Simulation summary

LAK gives a neutral carbon interstitial in yttrium hexaboride (YB6) in Pm-3m (Y-rich limit, 28-atom supercell) (remark: doubtful: it includes the strain energy of another functional's geometry) an E_form of 3.47 eV.
BLYP gives a neutral germanium interstitial in ordered Sn0.25Ge0.75Te in Cm (supercell size: 24 atoms, reference: pure elements) (remark: doubtful: it includes the strain energy of another functional's geometry) an E_form of 3.69 eV.
DFT (PBEsol) predicts that a neutral vacancy on the oxygen sublattice in wurtzite magnesia in P63mc (Mg-rich limit, 36-atom supercell) has an E_form of 0.82 eV.
DFT (PBE) gives a neutral bismuth interstitial in Bi4O4Cl3Br in Amm2 (supercell size: 24 atoms, reference: pure elements) an E_form of 3.07 eV.
MACE-MPA-0 (machine-learned potential) predicts that a neutral vacancy on the silicon sublattice (4-fold site) in Ge2SiN4 in R3m (supercell size: 28 atoms, reference: pure elements) has an E_form of 8.21 eV.
rSCAN predicts that a neutral vacancy on the silicon sublattice (next to 1 Co, 3 Ni and 6 Si) in NiCoTiSi6 in P3m1 (supercell size: 36 atoms, reference: pure elements) (remark: doubtful: it includes the strain energy of another functional's geometry) has an E_form of 1.86 eV.
rSCAN predicts that a neutral vacancy on the arsenic sublattice in CuAu-ordered GaP0.5As0.5 (supercell size: 32 atoms, reference: pure elements) (remark: doubtful: it includes the strain energy of another functional's geometry) has an E_form of 3.56 eV.
DFT (PBE) gives a neutral vacancy on the silver sublattice (site 1 of 2) in AgLi in P3m1 (Ag-rich limit, 36-atom supercell) an E_form of 0.93 eV.